Calculated properties

Q: What does revPBE give for WVC2 (space group Pmm2) (under biaxial strain of -2.25% in the (100) plane)?
A: The density of electronic states g(E) within roughly 0.2 eV on either side of the Fermi level is 0.721 states/eV per atom, the average vF is 3.078 10⁵ m/s, the strain energy per atom is 21.93 meV atom⁻¹ and the average of the two in-plane principal stresses (tension taken as positive) is -16.25 GPa.

Q: What does r2SCAN give for a free-standing 2D crystal of TaWS2Se2 (-0.8% in-plane uniaxial strain perpendicular to the shortest lattice vector)?
A: The density of electronic states g(E) within roughly 0.2 eV on either side of the Fermi level is 0.393 states/eV per atom, the strain energy per atom is 0.864 meV atom⁻¹ and the uniaxial stress (tension positive) is -0.955 N/m.

Q: What does r2SCAN+SOC give for Ge3SiC2 (space group P3m1) (at 3 GPa)?
A: The density of electronic states g(E) within roughly 0.2 eV on either side of the Fermi level is 0.279 states/eV per atom.

Task: estimate the PBEsol result for TaW (space group Cmmm) (-3% uniaxial strain along [100]).
Answer: density of electronic states g(E) within roughly 0.2 eV on either side of the Fermi level 0.662 states/eV per atom, average vF 7.020 10⁵ m/s, strain energy per atom 13.59 meV atom⁻¹ and longitudinal stress in uniaxial tension (+) or compression (−) -9.037 GPa

Task: estimate the r2SCAN result for D019 yttrium trialuminide (-3.6% equibiaxial strain in (0001), other strain components zero).
Answer: density of electronic states g(E) within roughly 0.2 eV on either side of the Fermi level 0.366 states/eV per atom and average of the two in-plane principal stresses (tension taken as positive) -7.323 GPa

Task: estimate the PBEsol result for InSn (space group P63/mmc).
Answer: density of electronic states g(E) within roughly 0.2 eV on either side of the Fermi level 0.553 states/eV per atom

Q: What does PBEsol give for Fe2CoCu (space group P2/m) (under biaxial strain of +1.2% in the (001) plane)?
A: The density of electronic states g(E) within roughly 0.2 eV on either side of the Fermi level is 0.899 states/eV per atom, the average vF is 2.892 10⁵ m/s, the DOS spin polarization near EF is -56.46 % and the max. atomic spin moment ms is 2.544 μ_B.

Q: What does PBE+D3(BJ) give for NiNbS4 (space group P-6m2) (-1.2% biaxial strain in the (0001) plane)?
A: The density of electronic states g(E) within roughly 0.2 eV on either side of the Fermi level is 0.569 states/eV per atom, the strain energy per atom is 3.149 meV atom⁻¹ and the average of the two in-plane principal stresses (tension taken as positive) is -2.056 GPa.

Q: What does PBEsol+SOC give for ordered Ti0.5Zr0.5N (space group P4/mmm)?
A: The density of electronic states g(E) within roughly 0.2 eV on either side of the Fermi level is 0.420 states/eV per atom and the average vF is 7.296 10⁵ m/s.

Experiment gives unstrained Fe0.5Ni0.5 (alloy, Fm-3m) an ordered moment of 2.6 μB (for Fe, neutron diffraction and magnetometry).
Q: What does PBE give for NiFe (space group C2/m) (uniaxial [010] strain of +3%, laterally clamped)?
A: The density of electronic states g(E) within roughly 0.2 eV on either side of the Fermi level is 0.968 states/eV per atom, the average vF is 2.667 10⁵ m/s, the DOS spin polarization near EF is -65.37 %, the max. atomic spin moment ms is 2.678 μ_B, the strain energy per atom is 9.374 meV atom⁻¹ and the longitudinal stress in uniaxial tension (+) or compression (−) is 8.290 GPa.

Q: What does LAK give for Ti2P4S (space group P-6m2)?
A: The density of electronic states g(E) within roughly 0.2 eV on either side of the Fermi level is 0.596 states/eV per atom.

Task: estimate the WC result for a free-standing 2D crystal of vanadium disulfide.
Answer: density of electronic states g(E) within roughly 0.2 eV on either side of the Fermi level 0.521 states/eV per atom, DOS spin polarization near EF -11.35 % and max. atomic spin moment ms 0.701 μ_B

Task: estimate the PBE result for BaHfZn2 (space group P4/mmm) (-1% uniaxial deformation along [110]).
Answer: density of electronic states g(E) within roughly 0.2 eV on either side of the Fermi level 0.613 states/eV per atom, average vF 4.142 10⁵ m/s, strain energy per atom 0.787 meV atom⁻¹ and longitudinal stress in uniaxial tension (+) or compression (−) -0.716 GPa

Task: estimate the PBE result for In2NAs (space group R3m) (under biaxial strain of +0.8% in the (0001) plane).
Answer: density of electronic states g(E) within roughly 0.2 eV on either side of the Fermi level 0.130 states/eV per atom, strain energy per atom 0.901 meV atom⁻¹ and average of the two in-plane principal stresses (tension taken as positive) 0.933 GPa

Q: What does PBE give for Ni3Al4 (space group C2/m) (-1.6% uniaxial deformation along [100])?
A: The density of electronic states g(E) within roughly 0.2 eV on either side of the Fermi level is 0.486 states/eV per atom.

Q: What does PBE give for TaWTi2Si4 (space group Pmm2) (under biaxial strain of -2% in the (100) plane)?
A: The density of electronic states g(E) within roughly 0.2 eV on either side of the Fermi level is 0.468 states/eV per atom.